Calculated properties

| compound | case | functional | remark | highest occupied energy level of the slab relative to vacuum after the reaction step and removal of any gaseous product [eV] | lowest unoccupied energy level of the slab relative to vacuum after the reaction step and removal of any gaseous product [eV] |
|---|---|---|---|---|---|
| slab of Ge(111) whose top-layer atoms are each capped with one H | etch step (*Ge)SiHF2 + HF(g) + H2O(g) → *GeH + H2O(g) + SiHF3(g) (HF breaking the last Si-Ge back bond, with H2O as the proton's relay), 1.25 nm² cell | r2SCAN+rVV10 | its k-points omit Γ, so the gap may be too wide; other bonds change too | -4.69 | -3.20 |